With r2SCAN+D3(BJ)-ATM, we obtain for ordered Ba0.5Sr0.5O4 (C2) an average DOS within approximately ±0.4 eV of the Fermi level of 1.020 states/eV per atom and a formation energy referenced to the C2/c phases of BaO4 and SrO4 of 11.29 meV atom⁻¹.

Calculations on V3WTi4C4 (R3m) with DFT-HSE06 yield an average DOS within approximately ±0.4 eV of the Fermi level of 0.483 states/eV per atom.

With r2SCAN+D3(BJ)-ATM, we obtain for BiYLaSe (Cm) an average DOS within approximately ±0.4 eV of the Fermi level of 0.431 states/eV per atom.

Calculations on Sc7ZrAs4 (I-42m) with DFT-PBEsol yield an average DOS within approximately ±0.4 eV of the Fermi level of 0.776 states/eV per atom, a G_VRH of 60.04 GPa, an E_Hill of 148.8 GPa, a stiffness matrix element C11 of 173.8 GPa, a stiffness matrix element C12 of 41.53 GPa and a stiffness matrix element C13 of 53.28 GPa.

Calculations on SnW2Se5Te (Cm) with optB88-vdW yield an average DOS within approximately ±0.4 eV of the Fermi level of 0.359 states/eV per atom.

With MS0, we obtain for NbF4 (I4/mmm) an average DOS within approximately ±0.4 eV of the Fermi level of 0.337 states/eV per atom.

Calculations on InNbHf2 (Cmmm) with r2SCAN+rVV10 yield an average DOS within approximately ±0.4 eV of the Fermi level of 0.923 states/eV per atom.

Calculations on CuRh4 (I4/m) with DFT-HSE06 yield an average DOS within approximately ±0.4 eV of the Fermi level of 0.845 states/eV per atom.